Calculated properties

Crystal  Symmetry  Case  Functional  Calculated minimum vertical band gap [eV]
(010) CdSiN2 surface  Pna21  slab thickness = 13.3 Å  HISS  3.679
calcium gold bismuth selenide CaAuBiSe3  P21/m  (010) slab, slab thickness = 8.1 Å  PBEsol  1.195
cesium palladium antimonide Cs2PdSb2  Cmcm  -  HSE06  1.528
tin platinum sulfide Sn2PtS6  C2/m  atomically thin sheet, number of layers: 2  HSE06@PBE  2.545